SmRh(110) [Pm-3m]/ZrO2(110) [Fm-3m] junction / r²SCAN+rVV10 (remark: this method failed a lab check: work of separation) / work of separation: 2.87 J/m²
P42/nmc ZrO2(001) on Fd-3m Si(100), fit 2 / r²SCAN+rVV10 / work of separation: 1.34 J/m² / shortest distance across: 1.71 Å / interface dipole: -0.510 eV
SrHfO3(010) [Pnma] contacted by BaNbO3(100) [Pm-3m] / r²SCAN+rVV10 with HSE06 band edges (remark: this method failed a lab check: a barrier's change between two metals on one substrate) / electron barrier: 1.16 eV / hole barrier: 4.58 eV
Ia-3 In2O3(110) on Fm-3m Na2Te(110) / r²SCAN+rVV10 with HSE06 band edges / valence offset (film less substrate): -1.78 eV / conduction offset (film less substrate): -1.90 eV
CaF2(110) [Fm-3m] contacted by TiN(100) [Fm-3m] / r²SCAN+rVV10 with HSE06 band edges (remark: this method failed a lab check: a barrier's change between two metals on one substrate) / electron barrier: 2.26 eV / hole barrier: 7.23 eV
tellurium trioxide (P321, No. 150) / r²SCAN+rVV10 / formation energy: -0.98 eV per atom [experiment: TeO3 (R-3c): formation enthalpy = -348 kJ/mol, or -0.902 eV/atom (298 K)]
InxGa1−xSb (x = 0.1875)/In0.25Al0.25Ga0.5Sb heterojunction, (001) orientation, at the in-plane lattice constant of GaSb / HSE06 + SOC / electron barrier from the first layer into the second: 0.275 eV / hole barrier from the first layer into the second: 0.0896 eV / calculated first layer's gap: 0.425 eV / calculated second layer's gap: 0.790 eV
BaWO4(001) [I4_1/a]/Cu3NbSe4(100) [P-43m] junction / r²SCAN+rVV10 with HSE06 band edges / valence offset (film less substrate): -3.01 eV / conduction offset (film less substrate): 1.06 eV